| Compound | Symmetry | Case | Theory | Result | measured |
|---|---|---|---|---|---|
| Ti3Al (trititanium aluminide) | No. 139 | - | r2SCAN meta-GGA | density 4.255 g/cm3; mean distance to the closest neighbouring atom 2.799 Å; lattice parameter a 3.959 Å; c-axis lattice parameter 8.495 Å; d_min(Al–any atom) 2.799 Å | Ti3Al (P63/mmc): density = 4.2 g/cm³ |
| RbCuSe | No. 194 | with the lattice vectors of KCuSe | r2SCAN meta-GGA | calculated smallest valence-to-conduction band gap at the same k-point 0.837 eV | - |